Calculated properties

When the point defect Pt_Ga in zincblende GaAs (F-43m) (charge 0, spin 3/2, about Td symmetry, nucleus: As with 1 Pt at 2.44 Å and 3 Ga at 2.45 to 2.46 Å, 2.44 Å from the atom with the most spin, mean of 4 alike) is calculated with HSE (remark: the ground state is unsure; the isotropic part lacks core polarization; in a test radical the isotropic part was over 25% off the all-electron value), the ⁷⁵As isotropic hyperfine coupling constant a_iso is 64.6 MHz and the axial component T of the As-75 hyperfine tensor (A∥ = a_iso + 2T) is 22.5 MHz.